DFT results

1. Hf$_{2}$Nb$_{2}$C$_{2}$SeS (space group P$\bar{6}$m2, hexagonal), (1+1) SL: vdW-DF-cx near-Fermi-level density of states (DOS, window half-width ≈ 0.4 eV) 0.370 states/eV per atom
2. cadmium selenide (space group Fm$\bar{3}$m, cubic): HSE12s (remark: doubtful) calculated E$_{gap}$ 0.5 eV; vs measured: CdSe (phase not stated): band gap 1.7 eV (bulk macrocrystals)
3. TiCuAu (space group P6/mmm), 2 + 2 superlattice: LAK (remark: doubtful: it includes the strain energy of another functional's geometry) E$_{form}$ -0.1 eV/atom
4. Sc$_{2}$VPO$_{8}$ (space group P2/c, monoclinic), (2+2) SL: vdW-DF-cx (remark: doubtful: it includes the strain energy of another functional's geometry) E$_{form}$ -3.1 eV/atom
5. AgGaSeS (space group Pmm2, orthorhombic), (1+1) SL: SevenNet-0+D3(BJ) (machine-learned potential) volume 23 A^3/atom
6. magnesium aluminum gallium selenide (MgAlGaSe$_{4}$) (space group P2, monoclinic), (2+2) SL: PBEsol volume 25 A^3/atom
7. ZrSnSi$_{2}$O$_{8}$ (space group P2/c, monoclinic), (2+2) SL: r2SCAN average distance d$_{avg}$ from Zr to the 8 nearest atoms 2.208 Å, average distance d$_{avg}$ from Sn to the 8 nearest atoms 2.202 Å
8. CoPdNi$_{2}$ intermetallic (space group R$\bar{3}$m, rhombohedral): BEEF-vdW E$_{form}$ 0.1 eV/atom